Computed values

When a Ge substitutional on Al (Ge_{Al}) in Nb2AlC MAX phase (P6_3/mmc) (site fraction 1/8) is calculated with MACE-MPA-0 (machine-learned potential), the substitution energy E_sub is 0.23 eV.

When a Pd substitutional on Pt (Pd_{Pt}) in L12 PtNi3 (Pm-3m) (site fraction 1/8) is calculated with PET-OMat-S (machine-learned potential), the substitution energy E_sub is 0.36 eV.

When an Al substitutional on Zn (Al_{Zn}) in tetragonal Sr2ZnN2 (I4/mmm) (site fraction 1/5) is calculated with revPBE+D3(BJ) (remark: doubtful: it includes the strain energy of another functional's geometry), the substitution energy E_sub is -0.40 eV.

When a Ga substitutional on In (Ga_{In}) in indium(III) antimonide-I (site fraction 1/16) is calculated with DFT (PBE) (remark: doubtful), the substitution energy E_sub is 0.00 eV.

We ran DFT (PBEsol) on Lu substituting for Y in YRu3AlSi (P-6m2) (1 in 6) and found that its substitution energy E_sub is 0.23 eV.

We ran DFT (PBEsol) on a Sb substitutional on Nb (Sb_{Nb}) in trigonal TaNbW2C4 (P3m1) (site fraction 1/4) and found that its substitution energy E_sub is 6.58 eV.

We ran DFT-LDA on a Te substitutional on As (Te_{As}) (site 6 of 6) in trigonal In3Ga2AlAs6 (P3m1) (site fraction 1/18) (remark: doubtful: it includes the strain energy of another functional's geometry) and found that its substitution energy E_sub is 0.57 eV.

When In substituting for Sn (next to 14 Li) in Li7Sn2 (Cmmm) (1 in 8) is calculated with DFT (PBE) (remark: doubtful: it includes the strain energy of another functional's geometry), the substitution energy E_sub is 0.80 eV.

We ran DFT (PBE) on a Ga substitutional on Si (Ga_{Si}) (site 2 of 2) in trigonal SnSi2Ge3 (P3m1) (site fraction 1/8) and found that its substitution energy E_sub is -0.22 eV.

We ran DFT (PBEsol) on a P substitutional on Se (P_{Se}) (site 1 of 2) in triclinic tungsten sulfoselenide (P-1) (site fraction 1/8) (remark: doubtful: it includes the strain energy of another functional's geometry) and found that its substitution energy E_sub is 1.16 eV.

We ran revPBE+D3(BJ) on a N substitutional on O (N_{O}) (next to 1 Si and 2 Sn) in orthorhombic Sn3SiO8 (Cmmm) (site fraction 1/16) (remark: doubtful: it includes the strain energy of another functional's geometry) and found that its substitution energy E_sub is 4.23 eV.

We ran DFT (PBEsol) on Ge substituting for Al (site 1 of 4) in Mo3Al8 (C2/m) (1 in 24) and found that its substitution energy E_sub is 0.53 eV.

When a Nb substitutional on W (Nb_{W}) in tetragonal tungsten disilicide (+2% biaxial strain in the (001) plane, 1/9 doping) is calculated with DFT (PBE) (remark: doubtful: it includes the strain energy of another functional's geometry), the substitution energy E_sub is -0.54 eV.

We ran DFT-LDA on a F substitutional on O (F_{O}) in rutile-type zirconium dioxide (P4_2/mnm) (site fraction 1/16) (remark: doubtful: it includes the strain energy of another functional's geometry) and found that its substitution energy E_sub is 1.05 eV.

We ran PET-MAD-S 1.6 (machine-learned potential) on B substituting for Al in AlGa3N4 (P-43m) (1 in 4) and found that its substitution energy E_sub is 2.29 eV.

We ran PET-MAD-S 1.6 (machine-learned potential) on a Bi substitutional on Ge (Bi_{Ge}) (site 6 of 6) in trigonal Ge3C (P3m1) (site fraction 1/24) and found that its substitution energy E_sub is 2.11 eV.

We ran DFT-LDA on a Pd substitutional on Co (Pd_{Co}) in C15 TaCo2 (site fraction 1/16) (remark: doubtful: it includes the strain energy of another functional's geometry) and found that its substitution energy E_sub is 0.66 eV.

When a Pb substitutional on Al (Pb_{Al}) in triclinic Ga3AlP2As2 (P1) (site fraction 1/4) is calculated with r2SCAN meta-GGA, the substitution energy E_sub is 2.63 eV.

We ran DFT (PBE) on a Ga substitutional on Sn (Ga_{Sn}) (site 3 of 5) in monoclinic Sn5Ge4Si (Cm) (site fraction 1/15) (remark: doubtful: it includes the strain energy of another functional's geometry) and found that its substitution energy E_sub is -0.18 eV.

When a Ca substitutional on Ge (Ca_{Ge}) in cubic GeC7 (P-43m) (site fraction 1/8) is calculated with DFT-LDA, the substitution energy E_sub is 8.35 eV.

When a Hg substitutional on Ga (Hg_{Ga}) (site 2 of 4) in trigonal Ga4TeSe3 (P3m1) (site fraction 1/16) is calculated with SevenNet-0+D3(BJ) (machine-learned potential), the substitution energy E_sub is 1.09 eV.

When a Pd substitutional on Cu (Pd_{Cu}) in trigonal RuCu2Al6 (P-3m1) (site fraction 1/8) is calculated with PET-OMat-S (machine-learned potential), the substitution energy E_sub is -1.27 eV.

We ran SCAN on a Co substitutional on Pd (Co_{Pd}) (site 1 of 2) in orthorhombic Pd3Ni4Ge4Si (Fmm2) (site fraction 1/6) (remark: doubtful: it includes the strain energy of another functional's geometry) and found that its substitution energy E_sub is 1.28 eV.

When a N substitutional on O (N_{O}) (site 2 of 6) in monoclinic Ga3AlO6 (Cm) (site fraction 1/18) is calculated with DFT (PBE), the substitution energy E_sub is 4.29 eV.

When a Si substitutional on Ga (Si_{Ga}) in stannite CuZn2GaS4 (site fraction 1/4) is calculated with WC (remark: doubtful: it includes the strain energy of another functional's geometry), the substitution energy E_sub is 1.94 eV.

When a Cu substitutional on Mg (Cu_{Mg}) (site 1 of 2) in trigonal MgZn2O3 (P3m1) (site fraction 1/6) is calculated with DFT (PBE), the substitution energy E_sub is 5.01 eV.

When an As substitutional on Ge (As_{Ge}) in cubic Si4GeC3 (P-43m) (site fraction 1/4) is calculated with r2SCAN meta-GGA, the substitution energy E_sub is -1.43 eV.

When a S substitutional on As (S_{As}) (site 2 of 3) in monoclinic In2Al3As5 (Cm) (site fraction 1/15) is calculated with rev-vdW-DF2 (remark: doubtful), the substitution energy E_sub is -0.14 eV.

We ran DFT (PBEsol) on a B substitutional on Si (B_{Si}) (site 4 of 8) in orthorhombic GeSi15 (Amm2) (site fraction 1/30) (remark: doubtful) and found that its substitution energy E_sub is 0.75 eV.

We ran DFT (PBE) on a Zn substitutional on Ag (Zn_{Ag}) (next to 4 Br and 2 Cl) in cubic Ag4Br3Cl (Pm-3m) (site fraction 1/16) (remark: doubtful) and found that its substitution energy E_sub is 0.19 eV.

When a Br substitutional on Te (Br_{Te}) in 2H-tungsten telluride (P6_3/mmc) (site fraction 1/16) is calculated with rev-vdW-DF2, the substitution energy E_sub is 0.13 eV.

When a Sb substitutional on Sn (Sb_{Sn}) in chalcopyrite zinc tin phosphide (I-42d) (site fraction 1/8) is calculated with PET-OMat-S+D3(BJ) (machine-learned potential), the substitution energy E_sub is 1.10 eV.